{"formula": "model 2 of the SiO₂/Si(001) interface", "case": "Si dangling bond (backed by three Si, a model of the Pb1 centre) near the interface, 1.1 Å into the Si from interface 2, total charge 0, reaction: Si• + HF → Si-F + H", "xc": "HSE06", "remark": "one path at one site in one model; the released atom ends up bonded, not free; an end point may not be fully relaxed; not checked against measurements", "EIS relative to neutral DB + HF(g) [eV]": 0.05, "saddle-point energy relative to the neutral dangling bond and HF at infinite separation [eV]": 1.37}